First-principles data

cubic MgZrAg₂ (Fm3̄m)
functional: DFT (r2SCAN)
E_f: -0.1 eV/atom